Computed values

Q: What does DFT (r2SCAN) give for tetragonal ZnI$_{2}$ in No. 122?
A: The net magnetic moment μ is 0.0 μB/atom.

Task: estimate the DFT (r2SCAN) result for orthorhombic CoInO$_{3}$ in No. 63.
Answer: volume per atom 11 Å³ per atom

Q: What does r2SCAN+U give for rhombohedral CaFe$_{4}$V$_{2}$O$_{12}$ in No. 160?
A: The energy gain ΔE of the spin-spiral (SS) state vs. the lowest collinear state is 12.4 meV per magnetic atom, the twist rate of the spin spiral is 360 ° per nm, the spin-spiral period length 2π/q is 10 Å and the deviation from collinearity of the nearest mutually rotated spins in the spin spiral is 62 degrees.

Task: estimate the DFT (r2SCAN) result for tetragonal Li$_{3}$Cd$_{8}$VS$_{12}$ in No. 81.
Answer: volume per atom 24 Å³ per atom

Task: estimate the DFT (r2SCAN) result for monoclinic GaNbO$_{2}$ in No. 4 (nonmagnetic calculation).
Answer: volume per atom 14 Å³ per atom

Task: estimate the DFT (r2SCAN) result for Mn4Ni3Cu8Au in Amm2.
Answer: formation energy per atom -0.1 eV atom⁻¹

Q: What does DFT (r2SCAN) give for Sr3Mo2Al3 in Cmcm (remark: the magnetic order is undecided)?
A: The net magnetic moment μ is 0.0 μB/atom.

Q: What does DFT (r2SCAN) give for hexagonal MgCdZnO$_{3}$ in No. 169?
A: The volume per atom is 13 Å³ per atom.

Q: What does derived from the RPA on a second structure type (on r2SCAN's orbitals) give for cubic KBaSb in No. 216 (type: ZrBeSi)?
A: The magnitude of the RPA energy difference from the ZrBeSi-type phase is 54 meV per atom.

Q: What does r2SCAN+rVV10 give for Sc2TiSnO6 in P-1?
A: The volume per atom is 12 Å³ per atom.

Q: What does r2SCAN+D4 give for AgGa4GeSb3 in P-43m?
A: The bulk modulus B$_{0}$ is 60 GPa.

Q: What does r2SCAN+rVV10 give for rhombohedral ordered AlGe$_{0.5}$Si$_{0.5}$Te$_{3}$ in No. 148?
A: The formation energy per atom is -0.3 eV atom⁻¹.

Task: estimate the r2SCAN+U result for rhombohedral AlMo(BO$_{3}$)$_{2}$ in No. 148.
Answer: volume per atom 9 Å³ per atom

Q: What does r2SCAN+rVV10 give for monoclinic LiAlHO in No. 10?
A: The volume per atom is 9 Å³ per atom.

Task: estimate the DFT (r2SCAN) result for orthorhombic BaNi$_{2}$Al in No. 59.
Answer: volume per atom 21 Å³ per atom

Task: estimate the DFT (PBEsol) result for hexagonal Sc$_{3}$Zr$_{3}$IrSb$_{2}$ in No. 189.
Answer: calculated energy band gap 0.0 eV